Computed values

Within rev-vdW-DF2, the dissociation of adsorbed SiBrCH$_3$ into adsorbed CH$_3$ and SiBr on the Si-terminated (112) surface of tetragonal MoSi$_2$ (remark: not checked against measurements; the surface itself rearranges) is found to have a reaction energy (each species adsorbed separately) of -0.13 eV.